DFT results

reaction Mo(CH2CHCH2)Cp(CO)* → Mo(CH2CHCH2)(CO)* + (Cp)* on Mo(111) by rev-vdW-DF2 (remark: DFT didn't follow the whole path) -> Mo-C distance in the transition state (breaking bond) 2.61 Å, magnitude of the transition state's imaginary frequency (rigid slab) 88 cm-1, net Bader charge on the adsorbate in the transition state -2.01 e, zero-point correction to the forward barrier -0.12 eV